Computed values

HSE06 gives V_As + F near the Al2O3/In0.5Ga0.5As(001) interface with cation termination (7.9 Å into the In0.5Ga0.5As from interface 1, its upper cation-terminated (001) face against Al2O3) (remark: one site in one model; shallow levels aren't counted) an energetically favoured charge state with EF at the top of the In0.5Ga0.5As valence band of 2 e and a favored charge state under n-type-limit conditions, EF = EC of In0.5Ga0.5As of 0.00 e.